Simulation summary

compound	system	theory	remark	result
the aqueous oxidation of the Si-Si bond of Si(OH)3-Si(SiH3)3 (a cluster model of silicon) by H2O2	3 further explicit waters, etchant at 1 mol/L, multistep oxidation	r²SCAN-D4/SMD//B3LYP-D4	this method missed its lab check	relative Gibbs energy of the pre-reactive complex (25 °C, separated reactants as zero) 12.2 kJ/mol; G_rel of the intermediate (adduct, 25 °C, separated reactants as reference) 66.4 kJ/mol; G(TS2) − G(separated reactants) at 25 °C (TS2: Si–O formation, Si–Si and O–O cleavage, 2 H transfers) 49.0 kJ/mol; relative Gibbs energy of the post-reaction complex (25 °C, separated reactants as zero) -495.0 kJ/mol
H3PO4 attack on the Si–N bond of Si(SiH3)3–NHSiH3 (SiRN cluster model) in water	adduct-free direct pathway, 1 M etchant, 3 added explicit waters	PBE0-D3(BJ)/SMD//B3LYP-D4	this method missed its lab check	relative Gibbs energy of the pre-reactive complex (25 °C, separated reactants as zero) 19.6 kJ/mol; relative Gibbs energy of the post-reaction complex (25 °C, separated reactants as zero) -27.6 kJ/mol
Ge-Ge bond of the germanium cluster model GeH2(GeH3)-GeH3 undergoing oxidation by peroxyacetic acid plus HF in aqueous solution	3 additional explicit water molecules, 1 M preassociated etchant, single-step oxidation	LC-ωPBE-D3(BJ)/SMD//B3LYP-D4	this method missed its lab check	relative Gibbs energy of the pre-reactive complex (25 °C, separated reactants as zero) 17.4 kJ/mol
the aqueous cleavage of the Si-Si bond of SiH(SiH3)2-SiH3 (a cluster model of silicon) by HF2⁻	1 further explicit water, etchant at 1 mol/L, associative path	LC-ωPBE-D3(BJ)/SMD//B3LYP-D4	this method missed its lab check; with so few waters the separated reactants lie too high, so the etchant seems too reactive	relative Gibbs energy of the pre-reactive complex (25 °C, separated reactants as zero) 36.3 kJ/mol; Gibbs energy of activation Δ‡G for TS1 measured from the isolated reactants (formation of the Si-F bond, 25 °C) 79.0 kJ/mol; relative Gibbs energy of intermediate 1 (adduct, 25 °C, separated reactants = 0) 75.9 kJ/mol; ΔG of the second intermediate vs. separated reactants (bond broken, new group bound to the center, 25 °C) 117.5 kJ/mol; relative Gibbs energy of the post-reaction complex (25 °C, separated reactants as zero) -31.9 kJ/mol
reaction of ScF2(H2O)–OSc(OH)2(H2O) (model compound for Sc2O3) with HF and the H3O⁺ ion that cleaves the Sc–O linkage in water	with 3 extra waters treated explicitly, 1 mol L⁻¹ preassembled etchant, metal first coordinates the incoming group	r²SCAN-D4/SMD//B3LYP-D4	this method missed its lab check; includes the metal's uptake of water; the metal may hold too few waters; forms with a further bridge, which can be much lower, were left out	relative Gibbs energy of the pre-reactive complex (25 °C, separated reactants as zero) -154.7 kJ/mol
the aqueous cleavage of the Ti-O bond of Ti(OH)3-OTi(OH)3 (a cluster model of TiO2) by HBr	3 further explicit waters, etchant at 1 mol/L, its parts already together, a path on which the metal first binds the new group	ωB97M-V/C-PCM//B3LYP-D4	this method missed its lab check; includes the metal's uptake of water; the metal may hold too few waters; forms with a further bridge, which can be much lower, were left out	relative Gibbs energy of the pre-reactive complex (25 °C, separated reactants as zero) -47.8 kJ/mol; Gibbs energy of activation Δ‡G for TS1 measured from the isolated reactants (formation of the Ti-Br bond, 25 °C) -2.1 kJ/mol; ΔG(INT) relative to isolated reactants (bond unbroken, new metal-bound group other than H₂O, T = 25 °C) -7.0 kJ/mol; relative Gibbs energy of the post-reaction complex (25 °C, separated reactants as zero) -2.0 kJ/mol
the aqueous cleavage of the Ge-Ge bond of GeH2-Ge on an edge of a ten-atom cage cut from germanium and capped with H, as on a (100) face (a cluster model of germanium) by OH⁻	3 further explicit waters, etchant at 1 mol/L, direct path with no adduct	ωB97M-V/C-PCM//B3LYP-D4	this method missed its lab check	relative Gibbs energy of the pre-reactive complex (25 °C, separated reactants as zero) 40.7 kJ/mol; first-step activation free energy measured from the separated reactants (Ge–O formation with Ge–Ge scission and H transfer, 25 °C) 70.1 kJ/mol; ΔG(separated reactants → intermediate) at 25 °C, with the bond cleaved and a new substituent on the central atom 58.2 kJ/mol; G_rel of the 2nd TS (H transfer, 25 °C, reference: reactants at infinite separation) 105.2 kJ/mol; relative Gibbs energy of the post-reaction complex (25 °C, separated reactants as zero) 58.3 kJ/mol
HF/H3PO4 attack on the Si–O bond of Si(NH2)(OH)2–OSiH3 (SiON cluster model) in water	3 extra explicit H2O, [preassociated etchant] = 1 M, associative mechanism	ωB97M-V/SMD//B3LYP-D4	this method missed its lab check	relative Gibbs energy of the pre-reactive complex (25 °C, separated reactants as zero) -2.0 kJ/mol; Gibbs energy of activation Δ‡G for TS1 measured from the isolated reactants (formation of the Si-F bond, 25 °C) 19.9 kJ/mol; G_rel of the intermediate (adduct, 25 °C, separated reactants as reference) -29.7 kJ/mol; free energy of the second transition state (Si–O bond breaking and 2 hydrogen transfers) with respect to the isolated reactants at 25 °C 17.2 kJ/mol; relative Gibbs energy of the post-reaction complex (25 °C, separated reactants as zero) 13.3 kJ/mol
the aqueous oxidation of the Ge-Ge bond of Ge(OGeH3)2(GeH3)-GeH3 (a cluster model of germanium under its native oxide) by HO2⁻	3 further explicit waters, etchant at 1 mol/L, multistep oxidation	PBE0-D3(BJ)/SMD//B3LYP-D4	this method missed its lab check	relative Gibbs energy of the pre-reactive complex (25 °C, separated reactants as zero) 21.2 kJ/mol; G_rel of the intermediate (adduct, 25 °C, separated reactants as reference) 21.2 kJ/mol; ΔG(TS2) vs. separated reactants (Ge–O forming, Ge–Ge and O–O breaking, 25 °C) 62.6 kJ/mol; relative Gibbs energy of the post-reaction complex (25 °C, separated reactants as zero) -350.2 kJ/mol
aqueous HF/H3O⁺ cleavage of the Ge–Ge bond in Ge(GeH3)2(OH)–GeH3, a cluster model for germanium	3 extra explicit H2O, [preassociated etchant] = 1 M, associative mechanism	PBE0-D3(BJ)/SMD//B3LYP-D4	this method missed its lab check	relative Gibbs energy of the pre-reactive complex (25 °C, separated reactants as zero) 2.6 kJ/mol; relative Gibbs energy of intermediate 1 (adduct, 25 °C, separated reactants = 0) 9.9 kJ/mol; relative Gibbs energy of TS2 (Ge-Ge cleavage, 25 °C, separated reactants = 0) 150.4 kJ/mol; ΔG of the second intermediate vs. separated reactants (bond broken, new group bound to the center, 25 °C) 139.2 kJ/mol; G_rel of the 3rd TS (2 H transfers, T = 25 °C, separated reactants as reference) 140.6 kJ/mol; relative Gibbs energy of the post-reaction complex (25 °C, separated reactants as zero) 13.2 kJ/mol
aqueous cleavage of the Si-H bond of Si(OSiH3)(SiH3)2-H (a cluster model of silicon's native oxide) by HF with H3O⁺	3 extra explicit H2O, [preassociated etchant] = 1 M, associative mechanism	PBE0-D3(BJ)/SMD//B3LYP-D4	this method missed its lab check	relative Gibbs energy of the pre-reactive complex (25 °C, separated reactants as zero) 28.5 kJ/mol; Gibbs energy change at 25 °C on going from the separated reactants to transition state 1 (Si-F formation accompanied by 2 H transfers) 63.1 kJ/mol; relative Gibbs energy of intermediate 1 (adduct, 25 °C, separated reactants = 0) 56.9 kJ/mol; G_rel of the 2nd TS (H transfer, 25 °C, reference: reactants at infinite separation) 61.3 kJ/mol; Gibbs free energy of the second intermediate (adduct) relative to the separated reactants at 25 °C 60.5 kJ/mol; ΔG(TS3) vs. separated reactants, Si–H bond breaking with H transfer, T = 25 °C 80.6 kJ/mol
Ge–Si bond oxidation by aqueous H2O2/HF in the Ge(SiH3)3-SiH3 cluster model of SiGe	3 more explicit waters, c(etchant) = 1 mol/L, etchant preassembled, oxidation in multiple steps	r²SCAN-D4/SMD//B3LYP-D4	this method missed its lab check	relative Gibbs energy of the pre-reactive complex (25 °C, separated reactants as zero) 27.9 kJ/mol; ΔG(INT) vs. separated reactants (bond intact, 25 °C) 92.9 kJ/mol; Gibbs energy of the second transition state relative to the separated reactants (Ge-O forms, Ge-Si breaks, O-O breaks and 2 H transfers, 25 °C) 79.8 kJ/mol; relative Gibbs energy of the post-reaction complex (25 °C, separated reactants as zero) -378.5 kJ/mol
Si–Si bond cleavage by water in the Si cluster model SiH(SiH3)2-SiH3 in the aqueous phase	in water alone, 1 additional explicit solvent water, direct route with no adduct	PBE0-D3(BJ)/SMD//B3LYP-D4	this method missed its lab check	relative Gibbs energy of the pre-reactive complex (25 °C, separated reactants as zero) 17.9 kJ/mol; relative Gibbs energy of the post-reaction complex (25 °C, separated reactants as zero) -13.2 kJ/mol
aqueous-phase reaction Al(NH2)2(NH3)-NHAl(NH2)2(NH3) + H2O2 breaking the Al-N bond but not the O-O bond of H2O2 (cluster model of AlN)	extra explicit waters: 3, etchant: 1 M, path: new group binds to the metal first	r²SCAN-D4/SMD//B3LYP-D4	this method missed its lab check; includes the metal's uptake of water; the metal may hold too few waters; forms with a further bridge, which can be much lower, were left out	relative Gibbs energy of the pre-reactive complex (25 °C, separated reactants as zero) -236.5 kJ/mol; Gibbs energy of activation Δ‡G for TS1 measured from the isolated reactants (formation of the Al-O bond, 25 °C) -198.1 kJ/mol; ΔG(INT) relative to isolated reactants (bond unbroken, new metal-bound group other than H₂O, T = 25 °C) -247.8 kJ/mol; Gibbs free energy of TS2 (Al–N bond cleavage) relative to the separated reactants at 25 °C -202.8 kJ/mol; relative Gibbs energy of the post-reaction complex (25 °C, separated reactants as zero) -251.0 kJ/mol
the aqueous cleavage of the Si-H bond of SiH(GeH3)2-H (a cluster model of SiGe) by acid hydrolysis with H3O⁺	3 further explicit waters, etchant at 1 mol/L, direct path with no adduct	ωB97M-V/SMD//B3LYP-D4	this method missed its lab check; probably too high, as the hydronium must stay beside the bond	relative Gibbs energy of the pre-reactive complex (25 °C, separated reactants as zero) 33.7 kJ/mol; ΔG_TS relative to the free reactants at 25 °C (Si–O formed, Si–H broken, 3 H transferred) 135.9 kJ/mol; relative Gibbs energy of the post-reaction complex (25 °C, separated reactants as zero) -8.8 kJ/mol
aqueous Si-O scission with HF as the etching species (SiH2(GeH3)-OH cluster for SiGe)	associative attack at 1 molar etchant, with 3 more water molecules included explicitly	LC-ωPBE-D3(BJ)/SMD//B3LYP-D4	this method missed its lab check	relative Gibbs energy of the pre-reactive complex (25 °C, separated reactants as zero) 21.4 kJ/mol; relative Gibbs energy of intermediate 1 (adduct, 25 °C, separated reactants = 0) 57.4 kJ/mol; Gibbs free energy of the second intermediate (adduct) relative to the separated reactants at 25 °C 11.5 kJ/mol; relative Gibbs energy of the post-reaction complex (25 °C, separated reactants as zero) 13.8 kJ/mol
the aqueous cleavage of the Ge-N bond of GeF3-NH2 (a cluster model of the oxidised surface of a nitride of Ge) by HF with H3O⁺	3 further explicit waters, etchant at 1 mol/L, its parts already together, associative path	PBE0-D3(BJ)/SMD//B3LYP-D4	this method missed its lab check	relative Gibbs energy of the pre-reactive complex (25 °C, separated reactants as zero) 22.3 kJ/mol; first transition-state free energy with respect to infinitely separated reactants (germanium–fluorine bond formation and hydrogen transfer, 25 °C) 29.0 kJ/mol; relative Gibbs energy of intermediate 1 (adduct, 25 °C, separated reactants = 0) -4.8 kJ/mol; Gibbs free energy of the second intermediate (adduct) relative to the separated reactants at 25 °C -47.7 kJ/mol; G_rel of TS3 (Ge–O formation + H transfer, 25 °C, zero at isolated reactants) -38.1 kJ/mol; G(INT3, adduct) − G(separated reactants) at 25 °C -78.4 kJ/mol
Si–N bond cleavage in Si(NH2)F2-N(SiH3)2 (a silicon nitride cluster model) by OH⁻ with N(CH3)4⁺ in aqueous solution	3 extra explicit H2O, [preassociated etchant] = 1 M, associative mechanism	ωB97M-V/SMD//B3LYP-D4	this method missed its lab check	relative Gibbs energy of the pre-reactive complex (25 °C, separated reactants as zero) 24.9 kJ/mol; first transition-state free energy with respect to infinitely separated reactants (silicon–oxygen bond formation and hydrogen transfer, 25 °C) 39.0 kJ/mol; relative Gibbs energy of intermediate 1 (adduct, 25 °C, separated reactants = 0) -57.4 kJ/mol; TS2 free energy at 25 °C referenced to infinitely separated reactants (Si-O bond forming, 2 H transfers) 7.7 kJ/mol; Gibbs free energy of the second intermediate (adduct) relative to the separated reactants at 25 °C -58.6 kJ/mol; G(INT3, adduct) − G(separated reactants) at 25 °C -5.0 kJ/mol
hydrolytic cleavage of the germanium–silicon bond of the SiGe model compound GeH2(SiH3)-SiH3 by H2O in an aqueous medium	no extra explicit waters, [etchant] = 1 mol/L, direct path with no adduct formed	ωB97M-V/C-PCM//B3LYP-D4	this method missed its lab check	relative Gibbs energy of the pre-reactive complex (25 °C, separated reactants as zero) 17.0 kJ/mol; free energy of activation (ΔG‡) measured from the separate reactants for Ge-Si bond rupture accompanied by Ge-O bond formation and hydrogen transfer at 25 °C 219.3 kJ/mol; relative Gibbs energy of the post-reaction complex (25 °C, separated reactants as zero) 24.6 kJ/mol
wet chemical oxidation of the Si-Ge bond in SiGe (cluster model SiH2(OH)-GeH3) by ClO⁻ in water	3 extra explicit waters, c(etchant) = 1 mol/L, oxidation in one step	LC-ωPBE-D3(BJ)/SMD//B3LYP-D4	this method missed its lab check	relative Gibbs energy of the pre-reactive complex (25 °C, separated reactants as zero) 18.3 kJ/mol; Gibbs energy of the transition state relative to the separated reactants (Si-O forms, Ge-O forms, Si-Ge breaks and O-Cl breaks, 25 °C) 41.6 kJ/mol; relative Gibbs energy of the post-reaction complex (25 °C, separated reactants as zero) -417.9 kJ/mol
aqueous-phase F⁻ + SiH3-SiH3 step cleaving the Si-Si bond (cluster representation of silicon)	associative attack at 1 molar etchant, with 4 more water molecules included explicitly	r²SCAN-D4/SMD//B3LYP-D4	this method missed its lab check	relative Gibbs energy of the pre-reactive complex (25 °C, separated reactants as zero) 26.6 kJ/mol; Gibbs energy of activation Δ‡G for TS1 measured from the isolated reactants (formation of the Si-F bond, 25 °C) 63.2 kJ/mol; relative Gibbs energy of intermediate 1 (adduct, 25 °C, separated reactants = 0) 50.3 kJ/mol; ΔG of the second intermediate vs. separated reactants (bond broken, new group bound to the center, 25 °C) 83.8 kJ/mol; Gibbs free energy of intermediate 3 (bond cleaved, new group on the central atom) relative to the separated reactants at 25 °C 80.6 kJ/mol; relative Gibbs energy of TS4 (hydrogen transfer, 25 °C, separated reactants taken as zero) 75.2 kJ/mol
aqueous cleavage of the Si-N bond of Si(OSi(OH)3)(OH)2-NHSiH3 (a cluster model of nitride with silica on it) by HF with H3PO4	3 extra explicit H2O, [preassociated etchant] = 1 M, associative mechanism	ωB97M-V/SMD//B3LYP-D4	this method missed its lab check	relative Gibbs energy of the pre-reactive complex (25 °C, separated reactants as zero) 16.7 kJ/mol; Gibbs energy of activation Δ‡G for TS1 measured from the isolated reactants (formation of the Si-F bond, 25 °C) 24.0 kJ/mol; G_rel of the intermediate (adduct, 25 °C, separated reactants as reference) -14.8 kJ/mol; Gibbs free energy of TS2 (Si–N bond cleavage) relative to the separated reactants at 25 °C -9.0 kJ/mol; relative Gibbs energy of the post-reaction complex (25 °C, separated reactants as zero) -55.5 kJ/mol
aqueous-phase attack of the HF2⁻ ion that cleaves the Si–N bond of Si(NH2)3-NH2 (a cluster representing silicon nitride)	associative attack at 1 molar etchant, with 4 more water molecules included explicitly	PBE0-D3(BJ)/SMD//B3LYP-D4	this method missed its lab check	relative Gibbs energy of the pre-reactive complex (25 °C, separated reactants as zero) 0.4 kJ/mol; Gibbs energy of activation Δ‡G for TS1 measured from the isolated reactants (formation of the Si-F bond, 25 °C) 31.4 kJ/mol; G_rel of the intermediate (adduct, 25 °C, separated reactants as reference) -28.9 kJ/mol; Gibbs free energy of TS2 (Si–N bond cleavage) relative to the separated reactants at 25 °C -1.5 kJ/mol; relative Gibbs energy of the post-reaction complex (25 °C, separated reactants as zero) -72.9 kJ/mol
aqueous cleavage of the Si-Si bond of SiH(OSiH3)(SiH3)-SiH3 (a cluster model of silicon's native oxide) by acid hydrolysis with H3O⁺	adduct-free direct pathway, 1 M etchant, 3 added explicit waters	LC-ωPBE-D3(BJ)/SMD//B3LYP-D4	this method missed its lab check; probably too high, as the hydronium must stay beside the bond	relative Gibbs energy of the pre-reactive complex (25 °C, separated reactants as zero) 42.5 kJ/mol; Gibbs free energy of the transition state (Si–O formation, Si–Si cleavage and 2 H transfers) relative to the separated reactants at 25 °C 172.3 kJ/mol; relative Gibbs energy of the post-reaction complex (25 °C, separated reactants as zero) -40.7 kJ/mol